First-principles data

r²SCAN predicts that Ca2Mg3H10 (C2/m) has an energy above hull of 41 meV/atom, a cohesive energy of 2.56 eV/atom and a density of 1.72 g/cm³.